Computed values

r2SCAN predicts that Ca3 Cu2 Pt7 [R-3m] has an interband ε_2 at 0.5 eV of 58, an interband ε_2 at 0.75 eV of 36, an interband ε_2 at 1 eV of 37, an interband ε_2 at 1.25 eV of 38, an interband ε_2 at 1.5 eV of 41 and an interband ε_2 at 2 eV of 22.
r2SCAN gives Co1 Fe2 Ge1 [P4/mmm] an interband ε_2 at 3 eV of 11 and an interband ε_2 at 5 eV of 7.9.
r²SCAN+rVV10 predicts that rock salt cerium monoarsenide has an interband ε_2 at 3 eV of 10 and an interband ε_2 at 5 eV of 8.4.
r2SCAN gives Ca5Ga2Al3Sn [P-6m2] an interband ε_2 at 0.5 eV of 28, an interband ε_2 at 0.75 eV of 24, an interband ε_2 at 1 eV of 24, an interband ε_2 at 1.25 eV of 30, an interband ε_2 at 1.5 eV of 29 and an interband ε_2 at 2 eV of 19.